[r2SCAN+SOC] Ca2SrAs2 in P-3m1, mobile electrons: Seebeck coefficient at 600 K (doping 1e+18 per cm³) = -662 μV/K, Seebeck coefficient at 600 K (doping 1e+19 per cm³) = -464 μV/K, Seebeck coefficient at 600 K (doping 1e+20 per cm³) = -272 μV/K, Seebeck coefficient at 600 K (doping 1e+21 per cm³) = -112 μV/K
[HSE06+SOC] CuNaTe in P4/nmm, mobile electrons: Seebeck coefficient at 600 K (doping 1e+18 per cm³) = -338 μV/K, Seebeck coefficient at 600 K (doping 1e+19 per cm³) = -160 μV/K, Seebeck coefficient at 600 K (doping 1e+20 per cm³) = -70 μV/K
[HSE06+SOC] GaInZnTeSe3 in P1, free holes: Seebeck coefficient at 600 K (doping 1e+18 per cm³) = 571 μV/K, Seebeck coefficient at 600 K (doping 1e+19 per cm³) = 376 μV/K, Seebeck coefficient at 600 K (doping 1e+20 per cm³) = 205 μV/K, Seebeck coefficient at 600 K (doping 1e+21 per cm³) = 94 μV/K
[HSE06+SOC] β-MgCl2 in P-3m1, mobile electrons: Seebeck coefficient at 600 K (doping 1e+18 per cm³) = -457 μV/K, Seebeck coefficient at 600 K (doping 1e+19 per cm³) = -263 μV/K, Seebeck coefficient at 600 K (doping 1e+20 per cm³) = -99 μV/K
[HSE06+SOC] MgBaP2O7 in P21/c, free holes (remark: The holes are so heavy that they may hop rather than move in bands, which the calculation assumes): Seebeck coefficient at 600 K (doping 1e+18 per cm³) = 806 μV/K, Seebeck coefficient at 600 K (doping 1e+19 per cm³) = 607 μV/K, Seebeck coefficient at 600 K (doping 1e+20 per cm³) = 409 μV/K, Seebeck coefficient at 600 K (doping 1e+21 per cm³) = 212 μV/K
[r2SCAN+SOC] InTe in R-3m, electrons (remark: The undoped crystal's own electrons and holes change the coefficient by 10 μV/K or more up to 10¹⁸ per cm³ at 600 K and up to 10¹⁹ at 900 K, and the second set's often at heavier doping and lower temperature too. Those values hang on the gap, and on giving electrons and holes the same relaxation time. r2SCAN usually makes a gap too narrow. HSE06 gives these bands a gap of 0.84 eV): Seebeck coefficient at 600 K (doping 1e+18 per cm³) = -502 μV/K, Seebeck coefficient at 600 K (doping 1e+19 per cm³) = -327 μV/K, Seebeck coefficient at 600 K (doping 1e+20 per cm³) = -149 μV/K, Seebeck coefficient at 600 K (doping 1e+21 per cm³) = -41 μV/K
[HSE06+SOC] CdMg2Se3 in Cc, mobile electrons: Seebeck coefficient at 600 K (doping 1e+18 per cm³) = -372 μV/K, Seebeck coefficient at 600 K (doping 1e+19 per cm³) = -185 μV/K, Seebeck coefficient at 600 K (doping 1e+20 per cm³) = -58 μV/K
[r2SCAN+SOC] Ru2CaAs2 in I4/mmm, free holes (remark: The undoped crystal's own electrons and holes change the coefficient by 10 μV/K or more up to 10²¹ per cm³ at 300 K, up to 10²¹ at 600 K and up to 10²¹ at 900 K, and the second set's often at heavier doping and lower temperature too. Those values, of which some even have their sign reversed, hang on the overlap, and on giving electrons and holes the same relaxation time. r2SCAN can close a real gap. HSE06 gives these bands no gap): Seebeck coefficient at 600 K (doping 1e+18 per cm³) = -3 μV/K, Seebeck coefficient at 600 K (doping 1e+19 per cm³) = -3 μV/K, Seebeck coefficient at 600 K (doping 1e+20 per cm³) = -3 μV/K, Seebeck coefficient at 600 K (doping 1e+21 per cm³) = -3 μV/K
[HSE06+SOC] CaAlO4B in Ccc2, free holes (remark: The holes are so heavy that they may hop rather than move in bands, which the calculation assumes): Seebeck coefficient at 600 K (doping 1e+18 per cm³) = 831 μV/K, Seebeck coefficient at 600 K (doping 1e+19 per cm³) = 632 μV/K, Seebeck coefficient at 600 K (doping 1e+20 per cm³) = 434 μV/K, Seebeck coefficient at 600 K (doping 1e+21 per cm³) = 240 μV/K
[r2SCAN+SOC] DyH3 in P-3c1, electrons (remark: The undoped crystal's own electrons and holes change the coefficient by 10 μV/K or more up to 10¹⁹ per cm³ at 300 K, up to 10²⁰ at 600 K and up to 10²⁰ at 900 K, and the second set's often at heavier doping and lower temperature too. Those values, of which some even have their sign reversed, hang on the gap, and on giving electrons and holes the same relaxation time. r2SCAN can close a real gap. In the DFT code and without spin-orbit coupling, HSE06 gives these bands a gap of 0.22 eV): Seebeck coefficient at 600 K (doping 1e+18 per cm³) = 9 μV/K, Seebeck coefficient at 600 K (doping 1e+19 per cm³) = -23 μV/K, Seebeck coefficient at 600 K (doping 1e+20 per cm³) = -101 μV/K
[r2SCAN+SOC] SmCuP2 in I4/mmm, electrons (remark: The undoped crystal's own electrons and holes change the coefficient by 10 μV/K or more up to 10²¹ per cm³ at 300 K, up to 10²¹ at 600 K and up to 10²¹ at 900 K, and the second set's often at heavier doping and lower temperature too. Those values, of which some even have their sign reversed, hang on the overlap, and on giving electrons and holes the same relaxation time. r2SCAN can close a real gap. In the DFT code and without spin-orbit coupling, HSE06 gives these bands no gap): Seebeck coefficient at 600 K (doping 1e+18 per cm³) = -5 μV/K, Seebeck coefficient at 600 K (doping 1e+19 per cm³) = -5 μV/K, Seebeck coefficient at 600 K (doping 1e+20 per cm³) = -4 μV/K, Seebeck coefficient at 600 K (doping 1e+21 per cm³) = 2 μV/K
[r2SCAN+SOC] α-LiFeO2-type InLiO2, mobile electrons: Seebeck coefficient at 600 K (doping 1e+18 per cm³) = -432 μV/K, Seebeck coefficient at 600 K (doping 1e+19 per cm³) = -239 μV/K, Seebeck coefficient at 600 K (doping 1e+20 per cm³) = -85 μV/K
[hybrid DFT (HSE06)] SmCsS2 in R-3m, mobile electrons: Seebeck coefficient at 600 K (doping 1e+18 per cm³) = -605 μV/K, Seebeck coefficient at 600 K (doping 1e+19 per cm³) = -407 μV/K, Seebeck coefficient at 600 K (doping 1e+20 per cm³) = -216 μV/K, Seebeck coefficient at 600 K (doping 1e+21 per cm³) = -70 μV/K
[r2SCAN+SOC] GaSr2SbO6 in I4/m, mobile electrons: Seebeck coefficient at 600 K (doping 1e+18 per cm³) = -429 μV/K, Seebeck coefficient at 600 K (doping 1e+19 per cm³) = -236 μV/K, Seebeck coefficient at 600 K (doping 1e+20 per cm³) = -83 μV/K
[HSE06+SOC] Ba4Zn3F14 in P-62m, electrons: Seebeck coefficient at 600 K (doping 1e+18 per cm³) = -510 μV/K, Seebeck coefficient at 600 K (doping 1e+19 per cm³) = -314 μV/K, Seebeck coefficient at 600 K (doping 1e+20 per cm³) = -136 μV/K
[HSE06+SOC] skutterudite IrAs3, free holes: Seebeck coefficient at 600 K (doping 1e+18 per cm³) = 296 μV/K, Seebeck coefficient at 600 K (doping 1e+19 per cm³) = 129 μV/K, Seebeck coefficient at 600 K (doping 1e+20 per cm³) = 46 μV/K